Simulation summary

r2SCAN+rVV10 run on methylated amorphous SiO2 (a model of SiOCH), with 2.8 Si-CH3 and 1.4 OH per nm², SiH3Cl adsorbed, 1.45 nm² cell (remark: one patch of a glass that a learned potential made; the slab may have a lower form) finished: d(Cl_ads–H_surf), shortest = 2.37 angstrom, Q_Bader(adsorbate) = 0.03 e
r2SCAN+rVV10 run on amorphous HfO2 with 6.7 OH per nm², MoCl5 adsorbed on a full inhibitor layer of 3-hexyne (bound by hexyne + H* → C6H11*; 2.5 per nm²), less one molecule per cell,, 1.19 nm² cell (remark: one patch of a glass that a learned potential made) finished: d(Cl_ads–H_surf), shortest = 2.05 angstrom, d(Mo_ads–O_surf), shortest = 2.28 angstrom, Mo height of the precursor above the pristine layer's top heavy atom = -2.2 angstrom, Q_Bader(adsorbate) = -0.90 e
r2SCAN+rVV10 run on amorphous MoO₃, OH coverage 4.1 nm⁻² (native MoOx model), MoO2Cl2 adsorbed on a full inhibitor layer of (dimethylamino)trimethylsilane (bound by SiMe3(NMe2) + H* → SiC3H9* + C2H7N; 2.7 per nm²), in-plane cell area 1.46 nm² (remark: a surface atom is drawn up, over an unknown barrier; one patch of a glass that a learned potential made) finished: d(Cl_ads–H_surf), shortest = 2.03 angstrom, d(Mo_ads–O_surf), shortest = 2.02 angstrom, Mo height of the precursor above the pristine layer's top heavy atom = -0.1 angstrom, Q_Bader(adsorbate) = -0.15 e